DFT results

Task: estimate the DFT-HSE06 result for NaSrSb (space group F-43m).
Answer: calculated band gap 2.16 eV

Task: estimate the r2SCAN+rVV10 result for SnSe$_2$ (space group Pa-3) (treated as non-magnetic).
Answer: formation energy -0.22 eV/atom
In the lab, SnSe2 (P-3m1) shows a formation enthalpy of -121.34 kJ/mol, or -0.41919 eV/atom.

Q: What does DFT-r2SCAN give for Ti5Mn3Co2 (space group R-3m)?
A: The volume is 12.9 Å³/atom.

Q: What does DFT-r2SCAN give for MgCN2 (space group R-3m)?
A: The bulk modulus is 106 GPa.

Task: estimate the r2SCAN+rVV10 result for Mg2CoSe3 (space group Cmc21).
Answer: largest atomic moment 2.38 μB, magnetisation 0.00 T and lead of parallel spins over the best other order -37 meV per magnetic atom

Q: What does DFT-r2SCAN give for Sr$_3$Cu$_2$O$_4$ (space group Cmcm)?
A: The density is 5.57 g/cm³, the energy above competing phases is 58 meV/atom, the cohesive energy is 4.87 eV/atom and the states at Fermi level is 0.08 per eV per atom.

Task: estimate the r2SCAN+rVV10 result for GeSi$_2$Te$_5$ (space group C2/m).
Answer: density 4.95 g/cm³, energy above competing phases 137 meV/atom, cohesive energy 3.22 eV/atom and states at Fermi level 0.11 per eV per atom

Task: estimate the DFT-r2SCAN result for the (10-14) surface of Zr$_2$NiAs$_2$ (space group P6$_3$/mmc) (treated as non-magnetic).
Answer: work function 4.00 eV

Q: What does DFT-r2SCAN give for the (100) surface of AlBO$_3$ (space group C2/c)?
A: The surface energy is 1.07 J/m2.

Task: estimate the r2SCAN+rVV10 result for the (110) surface of Heusler Co$_2$MnSi (space group Fm-3m).
Answer: work function 4.78 eV

Q: What does DFT-r2SCAN give for Ta$_2$Mn$_3$Fe (space group Cmcm)?
A: The shear modulus is 117 GPa and the Young's modulus is 287 GPa.

Task: estimate the the RPA on a second structure type (on r2SCAN's orbitals) result for rutile-type CrO$_2$.
Answer: relative energy of the fluorite form by the RPA 218 meV per atom and absolute RPA energy difference from the fluorite form 218 meV per atom